Simulation summary

| formula | space group | system | functional | remark | result |
|---|---|---|---|---|---|
| the gas-phase reaction GaCl2(NSi2H6) → GaCl2 + NSi2H6 | - | NSi2H6: disilylamido | a collision-limit estimate on r2SCAN-D4//PBE0-D3(BJ) | not checked against measurements | upper-bound log10 k(p→∞) at 400 °C, with k in s⁻¹ -7.4 |
| alpha-cristobalite SiO₂ (101) surface, single silanol coverage 4.9 /nm² | - | reaction O-Ru(C5H5)* + N2H4 → O-Ru(NHNH2)* + CpH (co-reactant's ligand exchange; following O-H* + RuCp2 → O-Ru(C5H5)* + CpH; the grafted Ru is bonded to one O and one OH of the surface), 1.63 nm² simulation cell | ωB97M-V//r2SCAN+rVV10 | r2SCAN+rVV10 missed its lab check on barriers; a spin crossing wasn't calculated; the path ends above the lowest product, and the step's own rise may be far lower | maximum uphill energy along the full pathway through desorption, from any state to any later one 4.27 eV |
| surface reaction TaBr(a) → Ta(a) + Br(a) over Al-terminated Al₃Ta(110) precovered by Al at 6.5 per nm² | - | periodic surface cell of 1.4 square nanometres | rev-vdW-DF2 | this method missed its lab check on clean surfaces' barriers; the barrier may be too high, as the path starts above the reactants' lowest state; the surface itself rearranges | intrinsic activation energy of the surface step, from the adsorbed reactant 1.09 eV; transition-state destabilization relative to the clean surface, both energies referenced to the gas (positive = less stable) -0.35 eV |
| 2H-MoS₂ | P6₃/mmc | complex formed by a Se substitutional on S and interstitial H (Se(S)–Hᵢ), 2H polytype, at the measured lattice, charge 0, C1 symmetry, local vibrational mode: the 2nd highest of 3, a bend or wag of H across its bond to S | GGA-PBEsol | - | harmonic vibrational frequency 539 cm^-1 |
| BeTe | F4̄3m | fully relaxed (111)[112̄] shear deformation | r²SCAN | - | strain normal to the shear plane at 1.4% shear strain 0.0 %; strain normal to the shear plane at 3.5% shear strain 0.0 %; strain normal to the shear plane at 7% shear strain 0.1 %; strain normal to the shear plane at 10.5% shear strain 0.2 %; strain normal to the shear plane at 14% shear strain 0.4 %; strain normal to the shear plane at 17.5% shear strain 0.5 % |
| bare Ru(0001) | - | band of the skeletal bend at N bonded to two C and two Ru (mixed with the antisymmetric Ru-N stretch of N bonded to two C and two Ru; skeletal bend at Ru bonded to N and 9 Ru; the lower in wavenumber of 2 such; one mode per cell) at the reacting site after the step Ti(NMe2)4 → Ti(NMe2)3* + NMe2*, 1.0 nm² cell | r2SCAN+rVV10 | not checked against measurements; the product may have lower forms | per-cell infrared absorption intensity for light polarized normal to the surface 0.1 km/mol |
| hexagonal BN | - | complex formed by a Mg substitutional on B and a N antisite on the B site (MgB–NB), at the measured lattice, charge 0, spin 1/2, about C1 symmetry, nucleus: N with 3 B at 1.43 to 1.44 Å, 2.87 Å from the atom with the most spin | r2SCAN on HSE06 geometries | in a test radical the isotropic part was over 25% off the all-electron value | ¹⁴N Fermi contact hyperfine constant 2.19 MHz; ¹⁴N anisotropic hyperfine constant b (A∥ = a + 2b) 1.82 MHz |
| a-In–Ga–Zn–O with cation ratio In:Ga:Zn = 3:1:2 | - | O atom (bonded to 3 In and 1 Zn; 3.34 Å from the defect) at an O vacancy (charge +2; the missing O was bonded to 2 In and 1 Zn; nearest metals Zn at 2.2 Å, In at 2.3 Å, In at 2.4 Å, Zn at 2.7 Å and In at 3.0 Å) | r²SCAN | such values missed their lab check; a learned potential made the glass; includes a lasting rearrangement of the glass | C_Q(¹⁷O) -2.37 MHz; electric field gradient asymmetry parameter 0.50 |
| 2H-WSe₂ (space group P63/mmc) with Os replacing 4.17% of the W atoms (6.7×10²⁰ cm⁻³) | - | bulk layered host, neutral dopants in periodic supercell geometry, lattice held at undoped r2SCAN+rVV10 values, site sym. mm2, w/o SOC | LAK on r2SCAN+rVV10 geometries | not checked against measurements | ΔE of the lowest split CBM level (doped minus undoped) -0.159 eV; spectral weight (split conduction band edge, lowest level) 24 %; ΔE_C on doping, 2nd-lowest sublevel of the split edge -0.098 eV; spectral weight of the second-lowest level of the split conduction band edge 19 %; energy shift upon doping of the third-lowest level of the split conduction band minimum -0.007 eV; spectral weight of the third-lowest component of the split conduction band edge 29 % |
| gas-phase oxidative addition of N₂H₄ to the N,N'-dimethylacetamidinate complex Rh(Me-amd)(CO)₂, forming Rh(Me-amd)(NH₂)₂(CO)₂ | - | Me-amd: N,N'-dimethylacetamidinate | ωB97X-D3(BJ) | - | Hirshfeld charge of Rh in the first reactant 0.22 e; r_N–N (reacting bond, reactant 2) 1.42 angstrom; MBO(N–N) for the reacting bond in the second reactant 1.08; partial atomic charge (Hirshfeld) on the reacting nitrogen of the second reactant -0.23 e |
| the gas-phase insertion TaH3Cp2 + SiH2 → TaH2(SiH3)Cp2 | - | - | PBE0-D3(BJ)//ωB97X-D3(BJ) | the same calculation in ωB97M-V missed its lab check on activation energies | enthalpy barrier at 298 K with respect to the free reactants on the singlet potential energy surface -128.9 kJ/mol |
| aqueous conversion of [Y(C6H4O7)(H2O)5]⁻ (dodecahedral, singlet, ligand bound by 1 alcohol O and 2 carboxyl O) to [Y(C6H5O7)(OH)(H2O)3]⁻ (capped trigonal prismatic, singlet, ligand bound by 1 alcohol OH and 2 carboxyl O, protonated at coordinated alcohol O) | - | balanced by liquid water; ligand, in any protonation state: citrate | LC-ωPBE-D3(BJ)/SMD//B3LYP-D4 with no outer waters | not checked against measurements | ΔG°(25 °C) -10.7 kJ/mol |